Computed values

compound, space group, system, functional, remark, result
B2 HfRu, Pm-3m, holes, r2SCAN with spin–orbit coupling, "The undoped crystal's own electrons and holes change the coefficient by 10 μV/K or more up to 10²¹ per cm³ at 300 K, up to 10²¹ at 600 K and up to 10²¹ at 900 K, and the second set's often at heavier doping and lower temperature too. Those values hang on the overlap, and on giving electrons and holes the same relaxation time", maximum PF/τ at 300 K 1.1 ×10¹⁰ W/(m K² s); maximum PF/τ at 600 K 4.1 ×10¹⁰ W/(m K² s); maximum PF/τ at 900 K 7.4 ×10¹⁰ W/(m K² s)
CaLa₃Co₂O₈, Cm, -, r2SCAN+U and HSE06, -, longitudinal piezoelectric e constant maximised over direction 0.33 C/m²; maximum longitudinal piezoelectric coefficient d33* 2.3 pC/N; maximum piezoelectric strain constant in shear 3.3 pC/N; absolute value of the hydrostatic piezoelectric charge coefficient 1.5 pC/N; max. longitudinal piezo voltage constant g 12.3 mV m/N; max. thickness-mode k² 0.2 %